Q: What does PET-OMat-S (machine-learned potential) give for Y₂S₂Te (Immm)?
A: The incompressibility is 47 GPa.

Q: What does optPBE-vdW give for Al₂Ga₃P₃Sb₂ (Imm2) (remark: doubtful: it includes the strain energy of another functional's geometry)?
A: The enthalpy of formation is -0.36 eV per atom.

Task: estimate the DFT (PBEsol) result for Ba substituting for Ca in Ca2Ni4InSb3 (C222) (1 in 6).
Answer: density of states N(E) averaged over approximately EF ± 0.4 eV 0.564 states/eV per atom

Task: estimate the hybrid DFT (HSE06) result for Ta₃HfSi₂ (Fmm2).
Answer: density of states N(E) averaged over approximately EF ± 0.2 eV 0.436 states/eV per atom

Q: What does DFT (r2SCAN) give for Ni₆Ti₅Mg (Immm)?
A: The density of states N(E) averaged over approximately EF ± 0.4 eV is 0.939 states/eV per atom.

Task: estimate the DFT (r2SCAN) result for Ni₄MnCe (F4̄3m).
Answer: density of states N(E) averaged over approximately EF ± 0.4 eV 0.833 states/eV per atom, spin polarisation of the electronic states near the Fermi level -49.46 % and largest single-site spin moment (m_max) 4.063 μB

Task: estimate the HSE12 result for the (112̄0) surface plane of Y₃La₂ (R3̄m) (5.4 Å film).
Answer: density of states N(E) averaged over approximately EF ± 0.2 eV 1.001 states/eV per atom

Q: What does DFT (LDA) give for the (112̄0) surface plane of Ni₄Pt₂Co (R3m) (6.5 Å film)?
A: The calculated bandgap energy is 0.00 eV.

Task: estimate the HSE06+D3 result for Hf4SSe6Te (Cm).
Answer: calculated bandgap energy 0.75 eV

Q: What does DFT (r2SCAN) give for Bi₂Mg₄Ba₄SbAsH₄ (Pm)?
A: The As–neighbour distance averaged over the 4 closest atoms is 2.722 Å.

Task: estimate the r2SCAN-L result for a Mo atom occupying a Ti lattice site in RuTi₂ (I4/mmm) (1 in 18) (remark: doubtful: it includes the strain energy of another functional's geometry).
Answer: substitution energy 0.27 eV

Task: estimate the r2SCAN+SOC result for the (010) surface plane of MoW₄Nb (Cmm2) (13.4 Å film).
Answer: density of states N(E) averaged over approximately EF ± 0.2 eV 0.569 states/eV per atom